Simulation summary

an independent-particle absorption spectrum (r²SCAN, shifted to HSE06's gap) predicts that zircon-type ScPO$_{4}$ in I4$_{1}$/amd, No. 141 (remark: by direct transitions alone, 0.31 eV above the indirect gap) has an E(α = 1 μm⁻¹) of 7.01 eV. hybrid DFT (HSE06) predicts that monoclinic NaPO$_{3}$ in P2$_{1}$, No. 4 has a theoretical electronic band gap of 7.09 eV.